DFT results

[PBEsol ΔSCF on r²SCAN+rVV10 geometries] α-cristobalite SiO2(101) with 4.9 F per nm², C atom (bonded to 3 H and N; one of 2 alike) of intact adsorbed SiMe3(NMe2), coverage 0.61 per nm² (remark: not checked against measurements): core-level C 1s binding-energy shift (relative to C bonded to 3 H and N in gaseous SiMe3(NMe2)) = 0.73 eV
[RPBE-D3//r²SCAN+rVV10] TiCl₄ on the fluorinated (0001) surface of wurtzite ZnO, bridging F density 5.6 nm⁻², coverage 0.92 × 10¹⁴ cm⁻², molecular state (remark: not checked against measurements; partly dissociated, with a bond stretched by over 18%; the slab has an unscreened polarization field; a bond of the surface opens): adsorption energy (negative if bound) = -1.65 eV
[PBE0-D3(BJ)] gas-phase reaction SiI4 + HF → SiFI3 + HI: magnitude of the transition state's imaginary frequency = 208 cm-1, F-H distance in the transition state (breaking bond) = 1.039 Å, Si-I distance in the transition state (breaking bond) = 2.860 Å, I-H distance in the transition state (forming bond) = 2.017 Å, Si-F distance in the transition state (forming bond) = 1.920 Å
[DFT-PBEsol] amorphous phase of Mo₈₀N₂₀, liquid-quenched (remark: a learned potential made the glass): density = 9.68 g/cm³
[RPBE//rev-vdW-DF2] scission of surface-bound CHC(O)O into surface-bound CO₂ and CH on Ru(101̄1) (remark: not checked against measurements): reaction energy (each species adsorbed separately) = -0.70 eV
[RPBE//rev-vdW-DF2] scission of surface-bound Al(CH₃)F into surface-bound AlF and CH₃ on Mo(111) (remark: this method puts whole depositions too far uphill): reaction energy (each species adsorbed separately) = 0.09 eV
[harmonic transition-state theory on r²SCAN+rVV10//rev-vdW-DF2] the reaction Ni(Me-amd)2* + H* → Ni(Me-amd)* + HMe-amd* on Ni/Si-terminated NiSi(111), HMe-amd: N,N'-dimethylacetamidine, Me-amd: N,N'-dimethylacetamidinate (remark: the same calculation in rev-vdW-DF2 missed its lab check on barriers): log10 of the forward rate constant in s⁻¹ (200 °C, per site at unit coverages) = -5.8, log10 of the forward rate constant in s⁻¹ (300 °C, per site at unit coverages) = -2.3, log10 of the forward rate constant in s⁻¹ (400 °C, per site at unit coverages) = 0.1, log10 of the backward rate constant in s⁻¹ (300 °C, per site at unit coverages) = -9.7
[LAK on r²SCAN geometries] amorphous In-Ga-Zn oxide (In:Ga:Zn = 3:2:1), In atom (neighbours O at 2.04, 2.08, 2.11 and 2.13 Å; nearest metal Ga at 3.24 Å; 5.83 Å from the defect) at an O vacancy (charge +1; the missing O was bonded to 1 In, 1 Ga and 1 Zn; nearest metals In at 2.2 Å, Ga at 2.5 Å, Zn at 2.6 Å, Zn at 2.7 Å and In at 3.4 Å) (remark: a learned potential made the glass; it may ionize in a larger cell; this form is never the stable one in HSE06): net s spin on the atom (in its PAW sphere) = 0.006 electrons, net p spin on the atom (in its PAW sphere) = 0.001 electrons, net d spin on the atom (in its PAW sphere) = 0.000 electrons
[HSE06 on r²SCAN geometries] Ga₂O₃ in the amorphous phase, O atom (bonded to 3 Ga; 2.48 Å from the defect) at interstitial H (charge -1; as a hydroxyl; nearest metals Ga at 2.4 Å, Ga at 2.5 Å, Ga at 2.5 Å, Ga at 2.6 Å and Ga at 2.9 Å) (remark: such values missed their lab check; a learned potential made the glass; metals trap two of the electrons, and in HSE06 such forms are almost never as stable as charge +1; the sign means little, as η is near 1): quadrupole coupling C_Q of ¹⁷O = 4.18 MHz
[scalar-relativistic MP2] two-atom system of uncharged Ni and As in free space, ΔE = E_pair − ΣE_atom, lowest electronic state identified (remark: not checked against measurements; far from CCSD(T), as second order isn't enough): interaction energy (1.3 Å apart) = 18.45 eV, interaction energy (1.4 Å apart) = 9.311 eV, interaction energy (1.5 Å apart) = 3.506 eV, interaction energy (1.6 Å apart) = -0.155 eV, interaction energy (1.8 Å apart) = -3.735 eV
[ωB97M-V//ωB97X-D3(BJ)] GeH(NH₂)⁺ + NH₂⁻ channel in the electron-impact ion-pair dissociation of gas-phase GeH(NH₂)₂ (remark: not checked against measurements): thermochemical threshold energy at 0 K = 9.83 eV
[scalar-relativistic r²SCAN] two-atom system of uncharged C and Fe in free space, lowest electronic state found, interaction energy divided by the bare nuclear Coulomb repulsion (remark: not checked against measurements): screening function (0.8 Å apart) = 0.0176, screening function (0.9 Å apart) = 0.0102, screening function (1 Å apart) = 0.00540, screening function (1.1 Å apart) = 0.00218, screening function (1.2 Å apart) = -7.25e-06, screening function (1.3 Å apart) = -0.00145